DFT results

## SiC (space group F4̄3m), interstitial He at the core of the 90° Shockley partial dislocation with C core atoms, Burgers vector 1/6⟨112⟩, line along ⟨110⟩, glide plane (111), core structure: glide set, with the double-period reconstruction, one defect per 12.3 Å of line
r²SCAN results
distance from He to its nearest atom (at the core, charge 0): 2.07 Å
Löwdin charge of He (at the core, charge 0): 0.10 e
distance of its best site from the core's centre (charge 0): 1.7 Å
excess Voronoi volume of its best site in the clean core (charge 0): 3.8 %